Calculated properties

Rb2Se2 (No. 189), H interstitial, in the growth regime where the defect forms most readily by r2SCAN+rVV10 with HSE06 band edges (remark: further charges may be stable) → formation energy at the VBM for charge state +1 0.93 eV, formation energy at the VBM for charge state 0 0.90 eV, formation energy at the VBM for charge state -1 1.87 eV
Ba4CaMg (No. 123), (101) face, outermost layer Ba, subsurface CaMg by DFT (r2SCAN) → work function φ 2.53 eV
KH2PO4 (Fdd2), (100) surface, ending in O over HO, from the bulk band edges by hybrid DFT (HSE06) → ionization potential (IP) 8.62 eV
TlCuThSe3 (No. 63), Cu-on-Th antisite defect, in the growth regime where the defect forms most readily by r2SCAN+rVV10 with HSE06 band edges (remark: further charges may be stable) → midgap formation energy 0.58 eV
BaCuScS3 (No. 63), Ba vacancy, in the growth regime where the defect forms most readily by r2SCAN with HSE06 band edges → midgap formation energy -0.17 eV
K2CuF4 (No. 64), (001) face, outermost layer F, subsurface K2CuF2, from the bulk band edges by DFT (r2SCAN) → ionization potential (IP) 5.68 eV
Bi2FeO6 (No. 136) by r2SCAN+U → volume magnetization μ_0M 0.44 T, spin polarization ratio at the Fermi level -57 %
wurtzite-derived ZnSiN2, N-on-Zn antisite defect by r2SCAN with HSE06 band edges → zero-phonon line for electron capture in charge state 0 2.62 eV, Franck-Condon shift d_FC for capture of an electron by a center of charge 0 3.20 eV, average phonon energy ⟨ħω⟩ for electron trapping at a defect of charge 0 21 meV, lower-bound Huang-Rhys factor for capture of an electron by the defect with charge 0 153.1, classical barrier for nonradiative electron capture in the 0 charge state 0.03 eV
CuSCN (No. 186), H interstitial, in the growth regime where the defect forms most readily by r2SCAN with HSE06 band edges → formation energy at the VBM for charge state +1 1.32 eV, formation energy at the VBM for charge state 0 1.40 eV, formation energy at the VBM for charge state -1 2.57 eV
Cu2BeSnS4 (I-42m), Mg on Cu's site, in the growth that favours it most by r2SCAN with HSE06 band edges (remark: further charges may be stable) → midgap formation energy 0.65 eV
alpha-Si3N4, N vacancy, site 2a: 0 0 0.29 by DD-RSH-CAM → charge-state transition level (2-/3-) referenced to the VBM 6.05 eV, charge-state transition level (2-/3-) under the CBM 1.25 eV
SrZr4(AsO4)6 (No. 148), Mo at the As position, in the growth regime where the defect forms most readily by r2SCAN with HSE06 band edges (remark: further charges may be stable) → formation energy at the VBM for charge state +1 -2.84 eV, formation energy at the VBM for charge state 0 1.53 eV, formation energy at the VBM for charge state -1 5.21 eV